Calculated properties

We ran DFT (r2SCAN) on Er₄YAl₁₅ [R3̄m] (remark: 4f levels left out) and found that its theoretical band gap is 0.00 eV.